Simulation summary

optB88-vdW//rev-vdW-DF2 gives the reaction SiBrI* → SiI* + Br* on Si-terminated Mo3Si(110) (remark: the same calculation in rev-vdW-DF2 missed its lab check) an activation energy from the adsorbed reactant of 0.34 eV.

DFT-PBEsol predicts that adsorbed O* on the (111) facet of cubic Cu (Fm-3m, cubic) (O at the A-type step, bound to 2 step-edge and 2 step-foot Cu atoms, unreconstructed vicinal (557) surface, terrace width 12.4 Å, one O per 7.6 Å of step length) (remark: converged only to about 0.04 eV) has a change in work function (Φ − Φ_clean) of 0.10 eV.

r2SCAN with a full core hole gives the O atom (of those within 4 Å) whose 1s level changes most at an O vacancy (charge 0) in am-InGaZnO4 (remark: such values missed their lab check; a learned potential made the glass; some sites may ionize in a larger cell; some sites include a lasting rearrangement of the glass) a defect-induced shift of the O K-edge XANES centroid for the same atom (mean of the 6 sites with 2 In + 1 Ga coordination) of 0.12 eV, a shift of the centroid of the O K-edge absorption (relative to the same atom without the defect, mean over the 8 sites where it's bonded to 2 In, 1 Ga and 1 Zn) of 0.03 eV, a defect-induced shift of the O K-edge XANES centroid for the same atom (mean of the 3 sites with 2 In + 2 Zn coordination) of -0.06 eV, a defect-induced shift of the O K-edge XANES centroid for the same atom (mean of the 3 sites with 3 In + 1 Ga coordination) of -0.12 eV, a defect-induced shift of the O K-edge XANES centroid for the same atom (mean of the 4 sites with 1 In + 2 Ga coordination) of 0.01 eV and a shift of the centroid of the O K-edge absorption (relative to the same atom without the defect, mean over the 7 sites where it's bonded to 1 In, 1 Ga and 1 Zn) of -0.05 eV.

DFT-r2SCAN gives rhombohedral aluminum oxide (Al2O3) (R-3c, rhombohedral) (corundum prototype, [2-1-10] tensile test, uniaxial stress state) (remark: past the first instability in r2SCAN) a d_min(Al–O) at peak stress (neighbor pairs of the unstrained lattice) of 1.82 Å and a maximum Al–O bond length at peak stress (bonds as defined in the unstrained crystal) of 2.26 Å.

r2SCAN+rVV10 on rescaled r2SCAN geometries gives the B interstitial (B(i)) in cubic Pt (Fm-3m, cubic) (in equilibrium with B2H6 and H2 at 1 bar each, compound phases excluded) (remark: the same calculation in r2SCAN missed its lab check on heats of solution; run without spin, though r2SCAN would give the crystal moments; beyond the dilute limit, so only a formal value) a common logarithm of the equilibrium B-to-host atom ratio in solid solution at 100 °C of 11.1, a common logarithm of the equilibrium B-to-host atom ratio in solid solution at 400 °C of 8.4 and a common logarithm of the equilibrium B-to-host atom ratio in solid solution at 800 °C of 7.3.

PBEsol ΔSCF on r2SCAN+rVV10 geometries gives a Ti atom (bonded to 4 O, and to O of the surface) of intact adsorbed Ti(OEt)4 on α-cristobalite SiO2(101) surface with 4.9 single silanol groups per nm² (coverage 0.61 × 10¹⁴ cm⁻²) (remark: its lab check passed, but had no case like this; its calibration, in a metal, may not carry over; less sure for a transition metal in a compound) a Ti 2p3/2 binding energy (referenced to the vacuum level of the adsorbate-free surface, calibrated to one measured line) of 462.24 eV.

DFT-HSE06 predicts that a Si dangling bond (backed by two Si and one O) with B in place of the Si near the interface of HfO2/SiO2 on Si(001) (0.6 Å into the Si from interface 1, the upper (001) face of Si against SiO2) (remark: one site in one model; one charge is only metastable; its depth differs with its charge; this method missed its lab check) has a Fermi energy relative to the Si VBM at which charge states +2 and 0 are equally stable of -0.83 eV and a Fermi energy relative to the Si VBM at which charge states +1 and 0 are equally stable of -1.72 eV.

RPBE ΔSCF on r2SCAN+rVV10 geometries predicts that an O atom (bonded to C and Ti, and to Al of the surface; one of 2 alike) of intact adsorbed Ti(OMe)4 on clean RuAl(110) (coverage 1.00 × 10¹⁴ cm⁻²) (remark: not checked against measurements) has a core-level O 1s binding-energy shift (relative to O bonded to C and Ti in gaseous Ti(OMe)4, after adding the adsorbate-free surface's work function) of -0.97 eV.

DFT-r2SCAN gives Cl on O's site in amorphous In-Ga-Zn oxide (In:Ga:Zn = 2:3:1) (remark: a learned potential made the glass; not checked against measurements; the sites that gave a value needn't be typical) an RMS deviation of the O vacancy filling reaction energy from its site average (source ½Cl2, q = 0 unfilled and +1 filled, electron chemical potential at the CBM) of 0.66 eV and an RMS deviation of the O vacancy filling reaction energy from its site average (source ½Cl2, q = +2 unfilled and +1 filled, electron chemical potential at the CBM) of 0.52 eV.

PBE0-D3(BJ)//ωB97X-D3(BJ) predicts that gaseous GeClBr3 (name: tribromochlorogermane) has an ionisation energy (vertical) of 10.50 eV.

TASK on r2SCAN geometries gives P-4m2 Si3Ge containing P_Si substitutional defects at 2.5×10²⁰ cm⁻³ (0.694% of all Si sites) (ordered alloy, periodic array of neutral dopants, site beside 4 Si, at the undoped r2SCAN lattice, site symmetry -42m, no spin-orbit coupling) (remark: the same calculation in HSE06 missed its lab check; another form is close in energy, and other methods may prefer it) a c-axis optical effective mass of the undoped host at the same electron density in the rigid-band approximation of 0.321 m0 and a free-carrier optical mass for light polarized perpendicular to c (rigid-band host, equal electron concentration) of 0.557 m0.

RPBE//rev-vdW-DF2 gives the reaction CH2C* → CHC* + H* on Ru(10-15) (remark: not checked against measurements) a reaction energy for separately adsorbed reactants and products of -0.48 eV.